Calculated properties

BEEF-vdW gives Ag2Hg2InAsSe6 [Cm] a formation energy from the elements of -0.2 eV/atom.

r²SCAN gives V3N [C2221] a formation energy from the elements of -0.8 eV/atom.

r2SCAN+rVV10 predicts that LaAcO2Te [Pmmn] has a formation energy from the elements of -3.3 eV/atom.

r²SCAN predicts that ordered MgCuSn0.5Ge0.5 [P-4m2] has a formation energy from the elements of -0.2 eV/atom.

r²SCAN predicts that ordered Sn0.5Ge0.5Se [R3m] has a formation energy from the elements of -0.3 eV/atom.

HSE gives KBC5 [P-6m2] a formation energy from the elements of -0.1 eV/atom.

HSE gives Bi2O2S [Pnnm] a formation energy from the elements of -0.9 eV/atom.

r2SCAN+U+rVV10 gives TiV2O7 [Pa-3] a formation energy from the elements of -2.6 eV/atom.

r²SCAN predicts that Cs2PbSi [I-42d] has a formation energy from the elements of -0.3 eV/atom.

rev-vdW-DF2 gives Sn(NH3)Br2 [Cm] a formation energy from the elements of -0.6 eV/atom. In experiments on Sn(NH3)Br2 (phase not stated), the formation enthalpy is -384 kJ/mol, or -0.569 eV/atom (single crystal).

r²SCAN gives Lu2MoCo2 [Immm] a formation energy from the elements of -0.1 eV/atom.

r²SCAN predicts that Bi4CuSnIr7Te3Se8 [R3] has a formation energy from the elements of -0.3 eV/atom.

r²SCAN predicts that SrCaCo2N2 [P4/mmm] has a formation energy from the elements of -0.6 eV/atom.

r2SCAN+U+rVV10 gives V2B2N2(BF4)F3 [P-6c2] a formation energy from the elements of -2.5 eV/atom.

r2SCAN+U gives LaCu2O4 [Pmmm] a formation energy from the elements of -1.8 eV/atom.

r²SCAN gives schiavinatoite (NbBO4) a formation energy from the elements of -2.8 eV/atom.